First-principles data

We ran r²SCAN on L12 TiRh3 and found that its density is 10.62 g/cm³, its energy above competing phases is -58 meV/atom, its cohesive energy is 5.92 eV/atom and its states at Fermi level is 0.83 per eV per atom. When TiRh3 (Pm-3m) is measured, the density is 10.51 g/cm³. When Sm3Rh2Ge3 in Cmcm is calculated with r²SCAN, the formation energy is -0.99 eV per atom. We ran r²SCAN on the C14 TiZn2(11-20) surface in P6_3/mmc, No. 194 and found that its work function is 4.51 eV. We ran r2SCAN+rVV10 on Si2BP in P222_1, No. 17 and found that its magnetic moment is 0.00 μB per atom. We ran a fit to the RPA's screening (on r2SCAN's bands) on ZnIn2SnP4 in I-4, No. 82 and found that its inverse range of the screening is 1.21 Å⁻¹. We ran r2SCAN+U on Sr2CeMnO6 in P2_1/c, No. 14 and found that its volume is 13.4 Å³ per atom. We ran r²SCAN on K2SiAs2 in Ibam, No. 72 and found that its shear modulus is 12 GPa and its Young's modulus is 31 GPa. When Li2BaSiTe4 in I-42m, No. 121 is calculated with r2SCAN+rVV10, the bulk modulus is 30 GPa.